Computed values

Compound & System & Theory & Remark & net growth per cycle (GPC) of Rh at 100 °C [atoms/nm²] & net growth per cycle (GPC) of Rh at 200 °C [atoms/nm²] & net growth per cycle (GPC) of Rh at 300 °C [atoms/nm²] & net growth per cycle (GPC) of Rh at 400 °C [atoms/nm²] \\
\hline
thermal ALD of Rh on Rh(111) using Rh(acac)(cod) and HCHO & doses: 10 Pa for 2 s then 100 Pa for 10 s, with 5 s purges, acac: acetylacetonate, cod: 1,5-cyclooctadiene & a mean-field microkinetic model on r2SCAN+rVV10//rev-vdW-DF2 (worse than guessing on published processes) & this model missed its lab check; the model has no sink for the precursor's carbon, so any that stays limits growth; the slab's lower magnetic state isn't used; no growth of Rh, with solid C favoured; that may be false, as this functional puts deposition too far uphill & 0.00 & 0.00 & 0.00 & 0.00 \\